antimony replacing one tantalum atom 0.6 Å below the nitrogen-terminated (10-11) face of ε-phase TaN, Sb relaxes off the site; rev-vdW-DF2 (remark: metastable, as a structure with a displaced host atom lies lower); perpendicular height of antimony measured from the outermost atoms of the clean surface: 0.69 angstrom; off-centre displacement of the antimony atom: 1.56 angstrom; closest antimony–nitrogen contact distance: 2.11 angstrom; closest antimony–tantalum contact distance: 2.98 angstrom; Bader charge on Sb: 0.56 e; max. host atom displacement: 0.12 angstrom
Sb in place of one Ti atom 2.2 Å below the TiN(100) surface; rev-vdW-DF2 (remark: run without spin, though it may be magnetic); perpendicular height of antimony measured from the outermost atoms of the clean surface: -2.11 angstrom; off-centre displacement of the antimony atom: 0.09 angstrom; closest antimony–nitrogen contact distance: 2.16 angstrom; Bader charge on Sb: 1.82 e; max. host atom displacement: 0.13 angstrom
one antimony atom incorporated substitutionally on the silicon sublattice of TiSi2 (C54 phase) 2.8 Å below the Si/Ti-terminated (131) surface, axes a < b < c; rev-vdW-DF2; perpendicular height of antimony measured from the outermost atoms of the clean surface: -2.77 angstrom; off-centre displacement of the antimony atom: 0.05 angstrom; closest antimony–titanium contact distance: 2.64 angstrom; closest antimony–silicon contact distance: 2.65 angstrom; Bader charge on Sb: -0.49 e; max. host atom displacement: 0.32 angstrom
Sb in place of one Ti atom 3.1 Å below the Si/Ti-terminated TiSi(210) surface, axes b < c < a; rev-vdW-DF2; perpendicular height of antimony measured from the outermost atoms of the clean surface: -2.46 angstrom; off-centre displacement of the antimony atom: 0.70 angstrom; closest antimony–silicon contact distance: 2.68 angstrom; closest antimony–titanium contact distance: 2.71 angstrom; Bader charge on Sb: -0.24 e; max. host atom displacement: 0.84 angstrom